Calculations on ScIn2S4 (space group Imma) (+4.5% shear strain between [100] and [001]) with TM yield a density of states within about 0.4 eV of the Fermi energy of 0.409 states/eV per atom. With PBEsol, we obtain for tetragonal Mn2Rh5Cu (space group I4/mmm) (remark: not the ground state) a density of states within about 0.4 eV of the Fermi energy of 1.244 states/eV per atom and a largest atomic spin magnetic moment of 2.997 μ_B. Calculations on SrAg3 (space group Pnma) with r2SCAN+SOC yield a density of states within about 0.4 eV of the Fermi energy of 0.378 states/eV per atom and a ΔE relative to R-3m of -26.66 meV/atom. Calculations on hexagonal Ni8AgAu3 (space group P-6m2) with HLE17 yield a density of states within about 0.4 eV of the Fermi energy of 1.338 states/eV per atom, a spin polarization P close to the Fermi level of -71.42 % and a largest atomic spin magnetic moment of 0.465 μ_B. With PBEsol, we obtain for orthorhombic IrCr2SbO8 (space group Cmmm) (+1.5% [001] uniaxial strain, lateral dimensions fixed) a density of states within about 0.4 eV of the Fermi energy of 0.275 states/eV per atom, a spin polarization P close to the Fermi level of 76.39 %, a largest atomic spin magnetic moment of 2.336 μ_B, a strain energy Es of 3.201 meV/atom and a uniaxial stress (tension positive) of 7.073 GPa. With SOGGA, we obtain for rhombohedral HfSi6C3Ge4 (space group R3m) a density of states within about 0.4 eV of the Fermi energy of 0.200 states/eV per atom. Calculations on monoclinic Fe3In4 (space group C2/m) (at 16 GPa) with r2SCAN yield a density of states within about 0.4 eV of the Fermi energy of 0.558 states/eV per atom and a largest atomic spin magnetic moment of 2.310 μ_B. With r2SCAN, we obtain for orthorhombic TiRuSi (space group Pnma) ((001) plane strained biaxially by -4.5%) a density of states within about 0.4 eV of the Fermi energy of 0.438 states/eV per atom, a strain energy Es of 37.68 meV/atom and an average in-plane normal stress (+ tensile, − compressive) of -11.04 GPa. With rev-vdW-DF2, we obtain for trigonal Si6C5Sn (space group P3m1) (at 0.5 GPa) a density of states within about 0.4 eV of the Fermi energy of 0.253 states/eV per atom. Calculations on orthorhombic Cd3SnF2 (space group Cmcm) (at 1 GPa) with PBEsol yield a density of states within about 0.4 eV of the Fermi energy of 0.198 states/eV per atom. Calculations on tetragonal CrPt2Cu (space group P4/mmm) with PBEsol+SOC yield a density of states within about 0.4 eV of the Fermi energy of 0.627 states/eV per atom, a largest atomic spin magnetic moment of 2.274 μ_B and a magnitude of the largest atomic orbital magnetic moment of 0.023 μ_B. With MS1, we obtain for monoclinic Sr2HfSbO6 (space group P2_1/c) a density of states within about 0.4 eV of the Fermi energy of 0.192 states/eV per atom. Calculations on cubic Ba2ScSnO6 (space group Fm-3m) with TM yield a density of states within about 0.4 eV of the Fermi energy of 0.721 states/eV per atom. With r2SCAN+SOC, we obtain for Ru6Ag6CuNi3 (space group Fmm2) a density of states within about 0.4 eV of the Fermi energy of 0.972 states/eV per atom. Calculations on HfZrTaNbSn2 (space group C2) with rev-vdW-DF2 yield a density of states within about 0.4 eV of the Fermi energy of 0.589 states/eV per atom. With r2SCAN, we obtain for trigonal CoNi4Ru2Al4 (space group P3m1) a density of states within about 0.4 eV of the Fermi energy of 0.666 states/eV per atom, a spin polarization P close to the Fermi level of -28.37 % and a largest atomic spin magnetic moment of 1.117 μ_B.